Calculated properties

Si2GeO6 [C222], +2% biaxial strain in the (001) plane by PBE → average of the two in-plane principal stresses (tension taken as positive) 2.333 GPa
PbSiAs2 [R3m], (0001)-plane biaxial strain: -1.5% by PBE+D3(BJ) → average of the two in-plane principal stresses (tension taken as positive) -0.043 GPa
Nb4AsP3 [Cm], ε_biax = +3% in the (001) plane, all other strains zero by LDA → average of the two in-plane principal stresses (tension taken as positive) 11.80 GPa
Cu2Ir [I4/mmm], (110)-plane biaxial strain: -1.5% by PBEsol (remark: doubtful) → average of the two in-plane principal stresses (tension taken as positive) -4.396 GPa